Na₃MnCPO₇ [P2₁/m] (+2% uniaxial strain along [001]) was studied in GGA-PBEsol, where its maximum first-shell bond length around phosphorus equals 1.561 Å and its average transverse strain equals -0.708 %.
Zn₃PBi [Pmm2] (+1.6% biaxial strain in the (001) plane) was studied in GGA-PBEsol, where its maximum first-shell bond length around phosphorus equals 2.500 Å and its strain along the (001) plane normal equals -2.133 %.
Ga₃AlN₂P₂ [Cm] (-1.6% uniaxial strain along [010]) was studied in r2SCAN meta-GGA, where its maximum first-shell bond length around phosphorus equals 2.344 Å and its average transverse strain equals 0.384 %.
Within GGA-PBEsol, GaPN2O [Cm] (-1.5% biaxial strain in the (001) plane) is found to have a maximum first-shell bond length around phosphorus of 1.655 Å and a strain along the (001) plane normal of 0.508 %.
Mn₂PBr [Cm] (-2% uniaxial strain along [100]) was studied in GGA-PBE, where its maximum first-shell bond length around phosphorus equals 2.466 Å and its average transverse strain equals 0.525 %.
AlB5P6 [Cm] (-1.6% uniaxial strain along [100]) was studied in GGA-PBE, where its maximum first-shell bond length around phosphorus equals 2.255 Å and its average transverse strain equals 0.262 %.
In₂AlPSb₂ [Cm] (+0.8% biaxial strain in the (001) plane) was studied in GGA-PBE, where its maximum first-shell bond length around phosphorus equals 2.668 Å and its strain along the (001) plane normal equals -0.710 %.
Within rev-vdW-DF2, MnPS₃ [C2/m] (+2% biaxial strain in the (001) plane) is found to have a maximum first-shell bond length around phosphorus of 2.202 Å and a strain along the (001) plane normal of -0.815 %.
Within GGA-PBEsol, Sr₃P₄ [Fdd2] (+1.5% uniaxial strain along [001]) is found to have a maximum first-shell bond length around phosphorus of 2.300 Å and an average transverse strain of -0.357 %.
Al2B4N3P3 [Cm] (-2% biaxial strain in the (001) plane) was studied in PBE+D3(BJ), where its maximum first-shell bond length around phosphorus equals 1.875 Å and its strain along the (001) plane normal equals 0.628 %.
Within GGA-PBEsol, InAuAl₂P₄ [Pmm2] (-2.4% uniaxial strain along [010]) is found to have a maximum first-shell bond length around phosphorus of 2.555 Å and an average transverse strain of 0.806 %.
Within GGA-PBE, TaReMo₂P₄ [Pmm2] (-2% biaxial strain in the (001) plane) is found to have a maximum first-shell bond length around phosphorus of 2.511 Å and a strain along the (001) plane normal of 1.871 %.
Al₈AsPSb₆ [Amm2] was studied in r2SCAN meta-GGA, where its maximum first-shell bond length around phosphorus equals 2.458 Å.
Within GGA-PBEsol, monoclinic WP₂ (+2% biaxial strain in the (100) plane) is found to have a maximum first-shell bond length around phosphorus of 2.786 Å and a strain along the (100) plane normal of -1.164 %.
Within GGA-PBE, Ga2AlPAs2 [Imm2] (+1.2% uniaxial strain along [001]) is found to have a maximum first-shell bond length around phosphorus of 2.408 Å and an average transverse strain of -0.358 %.
CuInPCl [I212121] (-1% biaxial strain in the (001) plane) was studied in GGA-PBEsol, where its maximum first-shell bond length around phosphorus equals 2.462 Å.
Cs₄PF [Pmn2₁] (+4.5% biaxial strain in the (001) plane) was studied in GGA-PBEsol, where its maximum first-shell bond length around phosphorus equals 3.766 Å and its strain along the (001) plane normal equals -2.997 %.
Within GGA-PBEsol, B8N7P [Pm] (-1.6% uniaxial strain along [010]) is found to have a maximum first-shell bond length around phosphorus of 1.844 Å and an average transverse strain of 0.208 %.
In₃PAsSb [Cm] (-1.5% uniaxial strain along [100]) was studied in r2SCAN meta-GGA, where its maximum first-shell bond length around phosphorus equals 2.601 Å and its average transverse strain equals 0.364 %.
MnPTe₃ [C2/m] (-2% biaxial strain in the (001) plane) was studied in rev-vdW-DF2, where its maximum first-shell bond length around phosphorus equals 2.190 Å and its strain along the (001) plane normal equals 2.098 %.
Within GGA-PBEsol, InAlPAs [Pmm2] (-1.5% biaxial strain in the (001) plane) is found to have a maximum first-shell bond length around phosphorus of 2.533 Å and a strain along the (001) plane normal of 1.592 %.
Cu₂SnP₂Cl₂ [Fmm2] (+2.4% uniaxial strain along [001]) was studied in PBE+D3(BJ), where its maximum first-shell bond length around phosphorus equals 2.244 Å and its average transverse strain equals -0.502 %.
Within GGA-PBEsol, Ge2NPO [Cc] (+1.2% biaxial strain in the (001) plane) is found to have a maximum first-shell bond length around phosphorus of 2.311 Å and a strain along the (001) plane normal of -0.190 %.
InGa₄P₅ [Imm2] (+3% uniaxial strain along [100]) was studied in GGA-PBE, where its maximum first-shell bond length around phosphorus equals 2.561 Å and its average transverse strain equals -0.659 %.
NiPS3 [C2/m] (+3% biaxial strain in the (001) plane) was studied in PBE+D3(BJ), where its maximum first-shell bond length around phosphorus equals 2.167 Å and its strain along the (001) plane normal equals -1.247 %.
Within GGA-PBEsol, Pb2P2O7 [P21/c] (+4.5% biaxial strain in the (001) plane) is found to have a maximum first-shell bond length around phosphorus of 1.600 Å and a strain along the (001) plane normal of -0.395 %.
Within r2SCAN meta-GGA, paraelectric CsH₂PO₄ (-3% uniaxial strain along [001]) is found to have a maximum first-shell bond length around phosphorus of 1.580 Å and an average transverse strain of 0.898 %.
P [Cmce] (+1.6% biaxial strain in the (010) plane) was studied in PBE+D3(BJ), where its maximum first-shell bond length around phosphorus equals 2.251 Å and its strain along the (010) plane normal equals -0.103 %.
Within GGA-PBEsol, In₄GaAlP₆ [Cm] (+3% uniaxial strain along [100]) is found to have a maximum first-shell bond length around phosphorus of 2.548 Å and an average transverse strain of -0.976 %.
TaCrP₈ [C2] (-2% biaxial strain in the (001) plane) was studied in GGA-PBEsol, where its maximum first-shell bond length around phosphorus equals 2.472 Å and its strain along the (001) plane normal equals 0.778 %.
Within GGA-PBE, Al₆AsP₂Sb₃ [Cm] (+1.6% uniaxial strain along [001]) is found to have a maximum first-shell bond length around phosphorus of 2.483 Å and an average transverse strain of -0.398 %.
AlGa₂P₃O₁₂ [C2] (+3% uniaxial strain along [010]) was studied in GGA-PBE, where its maximum first-shell bond length around phosphorus equals 1.549 Å and its average transverse strain equals -0.560 %.